Calculated properties

Q: What does r2SCAN meta-GGA give for K3Bi2O2F5 in P4/nmm?
A: The V/N is 16.7 Å^3/atom.

Task: estimate the r2SCAN meta-GGA result for Cs2SrBr2Cl2 in I212121.
Answer: r2SCAN electronic dielectric constant 2.76